TiN (space group Fm-3m), Ag migration by the vacancy mechanism, on Ti's site, paired with a vacancy of Ti by RPBE on r2SCAN geometries (remark: not checked against measurements; activation energies built on it missed their lab check) => 3D migration barrier 3.06 eV, highest saddle-point energy for solute jumps, relative to the most stable solute–vacancy pair 0.44 eV
Al3Zr (zirconium trialuminide) (space group Pm-3m, #221), zirconium self-interstitial (Zr_i) by PBEsol (remark: the same calculation in r2SCAN missed its lab check on diffusion in compounds) => E_m 1.88 eV, diffusion activation energy Q, E_f + E_m, stoichiometric composition at 300 °C 5.42 eV
the Mo adatom on Si-terminated A15 Mo3Si(110), ideal cut, lowest-energy termination by RPBE (remark: the same calculation in r2SCAN missed its lab check on pure metals' adatoms; uses lower magnetic states in which it wasn't relaxed) => barrier height for migration along the [001] direction 0.61 eV, sum of formation and migration energies for diffusion along [001], stoichiometric composition at 300 °C 1.78 eV
Ru adatom on the Si-terminated (111) surface of CsCl-type RuSi, ideal cut, lowest-energy termination by PBEsol (remark: the same calculation in r2SCAN missed its lab check on pure metals' adatoms; this ideal face wouldn't be stable in equilibrium) => activation energy for migration 2.30 eV, sum of formation and migration energies for diffusion, stoichiometric composition at 300 °C 3.48 eV
rutile SnO2 (space group P42/mnm), Cl migration by the interstitial mechanism, path: the lowest for long-range travel along one line, charge +1 by PBEsol (remark: not checked against measurements) => E_m 0.30 eV
Al3Sc (scandium trialuminide) (space group Pm-3m, #221), iron diffusion via vacancies, on Al's site, paired with a vacancy of Al by optB86b-vdW on r2SCAN geometries (remark: not checked against measurements; activation energies built on it missed their lab check) => 3D migration barrier 1.49 eV, highest saddle-point energy for solute jumps, relative to the most stable solute–vacancy pair 1.49 eV
homoepitaxial Al adatom on fcc Al(331), in a larger cell of 135 sites, ideal cut by r²SCAN (remark: this method missed its lab check) => barrier height for migration along the [-110] direction 0.44 eV
Y adatom on Al/Y-terminated D019 Al3Y(0001), ideal cut by r²SCAN (remark: this method missed its lab check on pure metals' adatoms; may include the magnetism of the slab's underside; uses lower magnetic states in which it wasn't relaxed; this ideal face wouldn't be stable in equilibrium) => activation energy for migration 2.05 eV, sum of formation and migration energies for diffusion, stoichiometric composition at 300 °C 2.43 eV, migration barrier counted from the lowest metastable state on its path 0.94 eV
missing aluminum atom on the L12 Zr3Al(110) surface terminated by both aluminum and zirconium, ideal cut, lowest-energy termination by RPBE (remark: the same calculation in r2SCAN missed its lab check on pure metals' adatoms; a lower path may exist; this ideal face wouldn't be stable in equilibrium) => barrier height for migration along the [001] direction 1.26 eV
monoclinic ZrO2 (space group P21/c), H migration by the interstitial mechanism, path: the lowest for long-range travel within one plane, charge +1 by PBEsol (remark: not checked against measurements) => E_m 0.46 eV
theta-tantalum nitride, interstitial hydrogen diffusion, path: the lowest for long-range travel along one line by r²SCAN (remark: a doubtful electronic state; not checked against measurements) => E_m 1.82 eV, volume of migration, defined as +∂E_m/∂p -0.1 Å3, strain derivative of the migration barrier for biaxial strain in the (001) plane (tensile positive) 91 meV/%, lowest (signed) strain coefficient of the migration energy among orientations, under uniaxial tension along [100] -3 meV/%, highest change in migration barrier per unit tensile strain over all orientations, uniaxial stress along [100] 50 meV/%
Pd2Al3 intermetallic (space group P-3m1, #164), palladium vacancy (VPd) by r²SCAN (remark: this method missed its lab check on diffusion in compounds; a lower path may exist) => activation energy for migration along [001] 2.44 eV, activation energy for diffusion along c (formation + migration), stoichiometric crystal at 300 °C 3.51 eV
diffusion of the Si vacancy along the (011) twin boundary in MnP-type NiSi by RPBE (remark: not checked against measurements) => migration activation energy E_a,m parallel to [100] 0.85 eV, migration activation energy E_a,m parallel to [01-1] 1.01 eV, excess migration barrier over bulk for the easiest direction -0.04 eV, migration barrier in the easiest direction minus the bulk's, plus the segregation energy -0.28 eV
TaC (space group Fm-3m), Cu migration by the vacancy mechanism, on C's site, paired with a vacancy of C by RPBE on r2SCAN geometries (remark: not checked against measurements; activation energies built on it missed their lab check) => 3D migration barrier 2.65 eV, highest saddle-point energy for solute jumps, relative to the most stable solute–vacancy pair 2.59 eV
TiSi2 (titanium disilicide) (space group Fddd, #70), molybdenum diffusion via vacancies, on Ti's site, paired with a vacancy of Ti, axes a < b < c by r²SCAN (remark: not checked against measurements; activation energies built on it missed their lab check) => 3D migration barrier 5.25 eV, highest saddle-point energy for solute jumps, relative to the most stable solute–vacancy pair 5.25 eV
the Si adatom on Hf/Si-terminated C49 HfSi2(001), ideal cut by r²SCAN (remark: this method missed its lab check on pure metals' adatoms; uses lower magnetic states in which it wasn't relaxed; this ideal face wouldn't be stable in equilibrium) => barrier height for migration along the [100] direction 0.54 eV, migration energy barrier E_m along [100] with respect to the path's lowest metastable configuration 0.12 eV
AuAl2 (space group Fm-3m), Au-Al divacancy by PBEsol (remark: the same calculation in r2SCAN missed its lab check on diffusion in compounds; a lower path may exist) => E_m 0.94 eV, diffusion activation energy Q, E_f + E_m, stoichiometric composition at 300 °C 4.30 eV
the Si adatom on Ni/Si-terminated fluorite NiSi2(110), ideal cut by PBEsol (remark: the same calculation in r2SCAN missed its lab check on pure metals' adatoms; this ideal face wouldn't be stable in equilibrium) => barrier height for migration along the [-110] direction 0.66 eV, migration energy barrier E_m along [-110] with respect to the path's lowest metastable configuration 0.07 eV, migration energy barrier transverse to [-110] 0.78 eV
WC (tungsten carbide) (space group P-6m2, #187), silver diffusion via vacancies, on C's site, paired with a vacancy of C by optB86b-vdW on r2SCAN geometries (remark: not checked against measurements; an upper bound; activation energies built on it missed their lab check) => activation energy for migration within the (001) plane 3.49 eV, upper-bound activation energy for migration in three dimensions 4.99 eV, highest saddle-point energy for solute jumps, relative to the most stable solute–vacancy pair 1.66 eV
Nb (niobium) (space group Im-3m, #229), interstitial cobalt diffusion by r²SCAN (remark: not checked against measurements; activation energies built on it missed their lab check) => 3D migration barrier 0.05 eV
hcp cobalt, vacancy-mediated tin diffusion on the cobalt sublattice, path: the lowest for long-range travel by PBEsol => E_m 1.34 eV
Al vacancy on Al/Pt-terminated fluorite PtAl2(110), ideal cut by RPBE (remark: the same calculation in r2SCAN missed its lab check on pure metals' adatoms; this ideal face wouldn't be stable in equilibrium) => barrier height for migration along the [-110] direction 0.76 eV, sum of formation and migration energies for diffusion along [-110], stoichiometric composition at 300 °C 1.58 eV, migration energy barrier transverse to [-110] 0.69 eV, activation energy for diffusion perpendicular to [-110] (formation + migration), stoichiometric crystal at 300 °C 1.51 eV
diffusion of the Mo vacancy along the (103)[010] symmetric tilt grain boundary in C11b MoSi2 by RPBE (remark: not checked against measurements) => migration activation energy E_a,m parallel to [010] 3.91 eV, migration activation energy E_a,m parallel to [-301] 6.58 eV, excess migration barrier over bulk for the easiest direction -1.42 eV, migration barrier in the easiest direction minus the bulk's, plus the segregation energy -2.27 eV
WN (tungsten mononitride) (space group Pm-3m, #221), interstitial molybdenum diffusion by HSE06 on r2SCAN geometries (remark: not checked against measurements; a lower path may be missing; a hybrid on so coarse a k-mesh is unreliable in a metal) => 3D migration barrier 6.18 eV
W adatom on Si-terminated W5Si3-type W5Si3(101), top atoms shifted to the lowest form found in the cut's own cell by RPBE (remark: the same calculation in r2SCAN missed its lab check on pure metals' adatoms; its lowest form is W on Si's site plus Si adatom; a lower path may exist; uses lower magnetic states in which it wasn't relaxed) => barrier height for migration along the [-1-11] direction 2.35 eV, sum of formation and migration energies for diffusion along [-1-11], stoichiometric composition at 300 °C 2.66 eV, migration energy barrier E_m along [-1-11] with respect to the path's lowest metastable configuration 1.74 eV, E_TS − E(unreconstructed defect) for migration along [-1-11] 1.58 eV, migration energy barrier transverse to [-1-11] 2.57 eV, activation energy for diffusion perpendicular to [-1-11] (formation + migration), stoichiometric crystal at 300 °C 2.88 eV
diffusion of the O vacancy along the (-101) twin boundary in monoclinic HfO2, charge +2 by HSE06 (remark: not checked against measurements; no finite-size charge correction) => migration activation energy E_a,m parallel to [010] 1.67 eV, migration activation energy E_a,m parallel to [-10-1] 1.28 eV, excess migration barrier over bulk for the easiest direction 0.44 eV
wurtzite AlN (space group P63mc), Sc migration by the vacancy mechanism, path: the lowest for long-range travel within one plane, on Al's site, paired with a vacancy of Al, charge -3 by HSE06 (remark: not checked against measurements) => E_m 2.53 eV
CoSi2 (cobalt disilicide) (space group Fm-3m, #225), cobalt diffusion via vacancies, self-diffusion by RPBE on r2SCAN geometries (remark: not checked against measurements; activation energies built on it missed their lab check) => 3D migration barrier 2.30 eV
diamond cubic silicon, vacancy-mediated arsenic diffusion on the silicon sublattice, path: the lowest for long-range travel, charge -1 by PBEsol (remark: a change of spin could lower the barrier) => E_m 0.93 eV
RhSi (rhodium silicide) (space group P213, #198), silicon self-interstitial (Si_i) by RPBE (remark: the same calculation in r2SCAN missed its lab check on diffusion in compounds; its lowest form is Si on Rh's site plus Rh interstitial) => E_m 0.61 eV, diffusion activation energy Q, E_f + E_m, stoichiometric composition at 300 °C 5.12 eV, activation energy for migration, measured from the lowest-lying metastable configuration on the path 0.06 eV
sapphire (alumina), interstitial ruthenium diffusion, path: the lowest for long-range travel along one line, charge +2 by PBEsol (remark: not checked against measurements) => E_m 4.68 eV, volume of migration, defined as +∂E_m/∂p 5.7 Å3, strain derivative of the migration barrier for biaxial strain in the (001) plane (tensile positive) -100 meV/%, lowest (signed) strain coefficient of the migration energy among orientations, under uniaxial tension along [100] -117 meV/%, highest change in migration barrier per unit tensile strain over all orientations, uniaxial stress along [100] 28 meV/%
TiC (titanium carbide) (space group Fm-3m, #225), interstitial copper diffusion by PBEsol on r2SCAN geometries (remark: not checked against measurements) => 3D migration barrier 2.24 eV, highest saddle-point energy along the Cu diffusion path relative to bulk Cu 7.61 eV, true interstitial energy above the ground-state configuration on a host lattice site 0.59 eV, interstitial migration energy E_m along a path that never takes a substitutional site 1.65 eV